* Pd3NiZr4Sb4 (Fmm2, orthorhombic): SOGGA11 density of states N(E) averaged over approximately EF ± 0.4 eV 0.779 states/eV per atom
* Cd2PbSnBr4I4 (P-1, triclinic): r2SCAN+rVV10 lattice constant a 7.858 angstrom, unit-cell edge length b 7.974 angstrom, c-axis length 8.534 angstrom, volumetric mass density 5.386 g cm⁻³, nearest-neighbor distance averaged over all atoms 2.915 angstrom, minimum first-shell distance around Sn 2.991 angstrom
* Cd5Hg2S7 (R3m): PET-OMat-S (machine-learned potential) (remark: without LO-TO splitting) highest Γ-point phonon frequency 280 1/cm
* Ga5MnFe4 (P4/mmm, tetragonal): GGA-PBEsol volumetric mass density 8.683 g cm⁻³, nearest-neighbor distance averaged over all atoms 2.484 angstrom, lattice constant a 2.874 angstrom, c-axis length 14.52 angstrom, mean Mn-site bond distance (CN = 8) 2.564 angstrom
* LaCa2SbO6 (P21/c, monoclinic): r2SCAN meta-GGA formation enthalpy -2.92 eV atom⁻¹
* Ge6O (P-31m, trigonal): GGA-PBEsol (remark: doubtful) density of states N(E) averaged over approximately EF ± 0.2 eV 0.474 states/eV per atom
* Ru5AgCo (R3m, rhombohedral): GGA-PBEsol density of states N(E) averaged over approximately EF ± 0.2 eV 1.199 states/eV per atom, spin polarization ratio near the Fermi energy -6.06 %, maximum local spin moment 1.253 μ_B
* TaW4TiN6 (P-6m2): MACE-MPA-0 (machine-learned potential) C44 110.8 GPa, Poisson's ratio νH in the Hill approximation 0.329, polycrystalline longitudinal sound velocity 6.396 km/s, isotropic aggregate VS 3.227 km/s, Debye temperature from elastic constants 499.4 K